Computed values

Task: estimate the the study of a defect in DD-RSH-CAM (on r2SCAN's structures) result for O vacancy in CaBe2(BO3)2 (P-1).
Answer: depth of the defect donor level below the conduction band edge (DD-RSH-CAM functional) 4.28 eV, DD-RSH-CAM acceptor transition level of the defect relative to the valence band maximum 8.27 eV and min(E_T − E_V, E_C − E_T) for the deepest defect level in DD-RSH-CAM 4.28 eV